DFT results

Task: estimate the DFT (r2SCAN) result for boron in place of an ruthenium atom in amorphous Ru₇₀Ta₃₀ (site-averaged) (remark: not checked against measurements; a learned potential made the glass; sites were chosen for an easy hop of the host's atom).
Answer: ΔE‡ for the hop into a neighboring Ru vacancy 0.62 eV